{"compound": "ZnNi3La2Sb4", "space_group": "P-4m2, no. 115", "method": "PET-OMat-S (machine-learned potential)", "E_form [eV per atom]": -0.63}